Task: estimate the r2SCAN+rVV10 result for C4H12F2Ga2N2O8P2 [P-1, #2].
Answer: density-of-states mass md* for holes 12 m0, effective DOS Nv (T = 300 K) 1.1e+21 per cm³ and splitting of the top two valence bands 0.05 eV

Task: estimate the r2SCAN+rVV10 result for SSe3Sn2 [Pmn21, #31].
Answer: density-of-states mass md* for holes 2.9 m0, effective DOS Nv (T = 300 K) 1.2e+20 per cm³ and splitting of the top two valence bands 0.00 eV